Crystal & Symmetry & Functional & Atomic volume [Å³/atom] \\
\hline
MgO$_6$PdV$_2$ & C2/m & r²SCAN+U & 13.7 \\
CrGe$_2$V & P2$_1$ & r2SCAN & 14.4 \\
AgBi$_2$O$_6$Sb & P2$_1$/c & r²SCAN+rVV10 & 13.9 \\
CuV8O20 & P2/m & r2SCAN & 12.4 \\
Co$_3$GeMn$_4$ & P$\bar{6}$m2 & r2SCAN & 12.8 \\
FeGaPt & P6$_3$/mmc & r2SCAN & 14.3 \\
CuIn$_5$Sr & P4/mmm & r2SCAN & 24.9 \\
BeYZn$_4$ & P$\bar{6}$m2 & r2SCAN & 15.5 \\